First-principles data

a Si dangling bond (Si₂Ge back-bonds) near the interface of HfO2/SiO2 with Si0.5Ge0.5(001) strained to the Si lattice (0.6 Å into the Si0.5Ge0.5 from interface 4, the lower (001) face of Si0.5Ge0.5 against SiO2, total charge +1, reaction: Si-H + H on an anion → bare Si + H2) was studied in HISS (remark: one path at one site in one model; the same calculation in HSE06 missed its lab check), where its energy of the transition state relative to the neutral dangling bond alone, H2 in the gas and a hole at the valence edge of Si0.5Ge0.5 equals 0.87 eV and its energy of the final state relative to the neutral dangling bond alone, H2 in the gas and a hole at the valence edge of Si0.5Ge0.5 equals 0.54 eV.

the reaction Ni(dmap)2* → Ni(CH3N(CH3)CH2C(CH3)O)(dmap)* + H* on Ni/Si-terminated NiSi(111) precovered with 5.2 Cl per nm² (1.54 nm² cell, dmap: 1-dimethylamino-2-propoxide) was studied in optB88-vdW//rev-vdW-DF2 (remark: the same calculation in rev-vdW-DF2 missed its lab check on clean surfaces' barriers; the layer rearranges into a higher form than its reference, and a lower one may exist; the search may have missed a lower arrangement of the layer), where its activation barrier from the adsorbed reactant equals 1.57 eV and its energy of the transition state relative to the gas-phase reactant equals -1.39 eV.

A nitrogen dopant on a sulfur site in 2H-tungsten disulphide (2H polytype, at the measured lattice, charge -1, C3v symmetry, local vibrational mode: the highest of 3) was studied in r2SCAN, where its isotope shift of the harmonic wavenumber (¹⁵N in place of ¹⁴N at the defect's N) equals -18.3 cm-1.

the reaction SiH3SiH* → SiH3* + SiH* on Mo/Si-terminated tetragonal MoSi2(110) was studied in harmonic transition-state theory on rev-vdW-DF2 (remark: this method missed its lab check on barriers), where its log10 of the forward rate constant in s⁻¹ (200 °C) equals 6.5, its log10 of the forward rate constant in s⁻¹ (300 °C) equals 7.6, its log10 of the forward rate constant in s⁻¹ (400 °C) equals 8.4 and its log10 of the backward rate constant in s⁻¹ (300 °C, per site at unit coverages) equals 8.7.